With rev-vdW-DF2//r2SCAN+rVV10, we obtain for atomic Cl adsorbed on α-quartz SiO2(0001) with 9.7 geminal silanols per nm² (coverage of 0.70 × 10¹⁴ cm⁻²) (remark: the same calculation in r2SCAN+rVV10 missed its lab check) an adsorption energy (negative if bound) of -0.49 eV and an adsorption energy (against half a free Cl2 molecule) of 0.92 eV.